{"formula": "Y3BiO7", "sg": "Cmcm", "xc": "DFT (r2SCAN)", "shear modulus of elasticity [GPa]": 83, "elastic modulus [GPa]": 212}
{"formula": "strontium hafnium oxide", "sg": "Pnma, #62", "xc": "DFT (r2SCAN)", "shear modulus of elasticity [GPa]": 97, "elastic modulus [GPa]": 243, "expt.": "shear modulus 87.9 GPa (orthorhombic perovskite, ceramic, 298 K, 91% dense, ultrasonic pulse-echo), Young's modulus 194 GPa (perovskite)"}
{"formula": "ordered Hf₀.₂₅Zr₀.₇₅", "sg": "P6₃/mmc, #194", "xc": "DFT (r2SCAN)", "shear modulus of elasticity [GPa]": 46, "elastic modulus [GPa]": 120}
{"formula": "cesium fluorosulfinate", "sg": "P2₁/m, #11", "xc": "r2SCAN+rVV10", "shear modulus of elasticity [GPa]": 7, "elastic modulus [GPa]": 18}
{"formula": "PrPd₂As₂", "sg": "I4/mmm, #139", "xc": "DFT-PBEsol", "shear modulus of elasticity [GPa]": 41, "elastic modulus [GPa]": 111}
{"formula": "AlSiCN", "sg": "P3m1, #156", "xc": "DFT (r2SCAN)", "shear modulus of elasticity [GPa]": 157, "elastic modulus [GPa]": 380}
{"formula": "Ti₃O", "sg": "P312, #149", "xc": "DFT (r2SCAN)", "shear modulus of elasticity [GPa]": 75, "elastic modulus [GPa]": 197}
{"formula": "Fe₅Ni₆Ge", "sg": "Immm, #71", "xc": "DFT (r2SCAN)", "shear modulus of elasticity [GPa]": 79, "elastic modulus [GPa]": 208}
{"formula": "CuCdAlTe₃", "sg": "Cm, #8", "xc": "DFT (r2SCAN)", "shear modulus of elasticity [GPa]": 21, "elastic modulus [GPa]": 56}
{"formula": "Ni2B", "sg": "I4/mcm", "xc": "DFT (r2SCAN)", "shear modulus of elasticity [GPa]": 114, "elastic modulus [GPa]": 300}
{"formula": "zinc orthosilicate phase II", "xc": "DFT (r2SCAN)", "shear modulus of elasticity [GPa]": 47, "elastic modulus [GPa]": 127}
{"formula": "Sc₅Si₃", "sg": "P6₃/mcm, #193", "xc": "DFT (r2SCAN)", "shear modulus of elasticity [GPa]": 76, "elastic modulus [GPa]": 180}
{"formula": "NiVTe2", "sg": "Pmna", "xc": "DFT (r2SCAN)", "shear modulus of elasticity [GPa]": 13, "elastic modulus [GPa]": 33}
{"formula": "downeyite (selenium(IV) oxide)", "xc": "r2SCAN+rVV10", "shear modulus of elasticity [GPa]": 15, "elastic modulus [GPa]": 38}
{"formula": "La₂ZnO₄", "sg": "Pnma, #62", "xc": "DFT (r2SCAN)", "shear modulus of elasticity [GPa]": 39, "elastic modulus [GPa]": 103}
{"formula": "silver gallium ditelluride", "sg": "I-42d, #122", "xc": "DFT (r2SCAN)", "shear modulus of elasticity [GPa]": 18, "elastic modulus [GPa]": 47}